| Crystal | Space group | Theory | Remark | Result |
|---|---|---|---|---|
| ErFe4Ge2 | Pnnm | DFT-r2SCAN | - | elastic tensor component C11 162 GPa; elastic tensor component C12 82.5 GPa; elastic tensor component C13 112 GPa; elastic tensor component C22 201 GPa; elastic tensor component C23 64.6 GPa; elastic tensor component C33 249 GPa |
| C2H6N8O4 | P-1, No. 2 | r²SCAN+rVV10 | - | number of electrons in occupied 2p states per N atom 2.9; DOS-weighted average of E − E_VBM over occupied N 2p states -5.39 eV |
| Ti5VRu6 intermetallic | Immm, No. 71 | DFT-r2SCAN | - | calculated E_gap 0.00 eV |
| Ba2LaAl2Sb4 (barium lanthanum aluminum antimonide) | C2/m, No. 12 | r²SCAN+rVV10 | - | electric field gradient V_zz at Ba 1.23 ×10²¹ V/m²; η_Q(Ba) 0.24; unsigned quadrupole coupling constant (QCC) of Ba 7.02 MHz; highest zero-field quadrupole resonance frequency of the Ba nuclei 3.54 MHz; electric field gradient V_zz at La 7.15 ×10²¹ V/m²; η_Q(La) 0.27 |
| Ba2Zn3Sn5 intermetallic | Ibam, No. 72 | DFT-r2SCAN | - | number of electrons in occupied 5p states per Sn atom 3.3; occupied Sn 5p band center relative to the Fermi level -2.86 eV |
| TiTaWRu | P4mm | DFT-r2SCAN | - | mean atoms-in-molecules (AIM) basin volume for Ti 9.6 Å³; mean atoms-in-molecules (AIM) basin volume for Ta 13.9 Å³; mean atoms-in-molecules (AIM) basin volume for W 19.9 Å³; mean atoms-in-molecules (AIM) basin volume for Ru 19.5 Å³ |
| VNi5Ir6 intermetallic | Immm, No. 71 | DFT-r2SCAN | - | mean atoms-in-molecules (AIM) charge on V 1.36 e; mean atoms-in-molecules (AIM) charge on Ni 0.26 e; mean atoms-in-molecules (AIM) charge on Ir -0.44 e |
| Ba3Te2F2 | C2/m, No. 12 | r²SCAN+rVV10 | - | nearest-neighbour Ba–F distance 2.60 Å; nearest-neighbour Ba–Te distance 3.37 Å |
| Mg4VRh5 | P4/mmm | DFT-r2SCAN | - | bare Drude plasma energy 4.25 eV; unscreened plasma energy (minimum over polarisation directions) 3.02 eV; ħω of the lowest plasmon 7.85 eV; plasmonic figure of merit −ε′/ε″ at 633 nm 0.20; solar energy absorption of an opaque layer 37 %; visible light transmittance of a 10 nm film 24 % |
| C5H4O2N4 | P-1, No. 2 | r²SCAN+rVV10 | - | electron effective mass along a direction 19° from [001] 2.6 m0; effective mass of electrons at an angle of 14° to [1−10] 4.8 m0; effective mass of electrons at an angle of 15° to [111] 14 m0 |
| YCuAl3 intermetallic | Pnma, No. 62 | DFT-r2SCAN | - | number of electrons in occupied 4d states per Y atom 2.3; occupied Y 4d band center relative to the Fermi level -2.10 eV; number of electrons in occupied 3d states per Cu atom 9.7; occupied Cu 3d band center relative to the Fermi level -4.34 eV; number of electrons in occupied 3p states per Al atom 2.3; occupied Al 3p band center relative to the Fermi level -3.49 eV |
| Pt2SbTe3 | P-3m1, No. 164 | r²SCAN+rVV10 | - | L* (CIELAB colour) 82; CIELAB a* (+ red, − green) -2; CIELAB b* 0.00; CIELAB chroma C* 2 |
| Pb(IO3)2 (lead iodate) | Pbcn, No. 60 | r²SCAN with spin–orbit coupling | - | spin splitting ΔE_VB 0.00 meV; linear spin-splitting coefficient for holes 0.00 eV Å; spin-orbit-induced spin splitting in the conduction band 0.00 meV; conduction-band spin-splitting constant α 0.00 eV Å |
| K2LiCrCl6 (potassium lithium chromium chloride) | P-3m1, No. 164 | DFT-HSE06 | - | maximum absolute site-projected moment within Cr spheres 2.75 Bohr magnetons |
| CoAl4 intermetallic | Cmmm, No. 65 | DFT-r2SCAN | - | absorption cross section per unit volume of a small sphere in water from 400 to 700 nm 11 μm²/μm³; absorption cross section per unit volume of a small sphere in water from 700 to 1350 nm 3.8 μm²/μm³ |
| MoNi6Cu intermetallic | P4/mmm, No. 123 | DFT-r2SCAN | metallic, and in good metals electrons carry most of the heat | bulk modulus divided by modulus of rigidity 2.35; speed of longitudinal sound waves 6.13 km s⁻¹; transverse speed of sound 3.19 km s⁻¹; average sound velocity 3.57 km s⁻¹; Debye temperature T_D 476 K; κ_ph,min 1.4 W/m-K |
| LaNiN3 (lanthanum nickel nitride) | C2/m, No. 12 | DFT-r2SCAN | - | calculated minimum direct band gap 0.64 eV |
| RbAlP2O7 | P-1, No. 2 | r²SCAN with spin–orbit coupling | - | spin splitting ΔE_VB 0.00 meV; linear spin-splitting coefficient for holes 0.00 eV Å; spin-orbit-induced spin splitting in the conduction band 0.00 meV; conduction-band spin-splitting constant α 0.00 eV Å |
| Ho5NiSb2 (holmium nickel antimonide) | Pnma, No. 62 | r²SCAN+rVV10 | - | electric field gradient V_zz at Ni -2.92 ×10²¹ V/m²; η_Q(Ni) 0.71; unsigned quadrupole coupling constant (QCC) of Ni 11.4 MHz; highest zero-field quadrupole resonance frequency of the Ni nuclei 6.17 MHz; electric field gradient V_zz at Sb -5.57 ×10²¹ V/m²; η_Q(Sb) 0.74 |
| PbCdS2 | R-3m | DFT-r2SCAN | - | number of electrons in occupied 6s states per Pb atom 2.0; DOS-weighted average of E − E_VBM over occupied Pb 6s states -7.28 eV; number of electrons in occupied 6p states per Pb atom 1.5; number of electrons in occupied 4d states per Cd atom 10; DOS-weighted average of E − E_VBM over occupied Cd 4d states -8.43 eV; number of electrons in occupied 3p states per S atom 4.9 |
| Ca2MgPd4Sb3 (calcium magnesium palladium antimonide) | P-4m2, No. 115 | DFT-r2SCAN | - | nearest-neighbour Pd–Sb distance 2.57 Å; nearest-neighbour Mg–Pd distance 2.67 Å; nearest-neighbour Ca–Sb distance 3.33 Å |
| K2Cu2GeBr6 | C2/m, No. 12 | r²SCAN+rVV10 | - | heat of formation -0.95 eV/atom |
| LaTiO2N (lanthanum titanium oxynitride) | P1, No. 1 | DFT-r2SCAN | - | energy offset between the first and second valence bands 0.61 eV |
| BaV(BO3)2 | R-3, No. 148 | r²SCAN+U | - | elastic tensor component C11 300 GPa; elastic tensor component C12 92.4 GPa; elastic tensor component C13 70.0 GPa; elastic tensor component C33 87.3 GPa; elastic tensor component C44 23.0 GPa; elastic tensor component C14 11.0 GPa |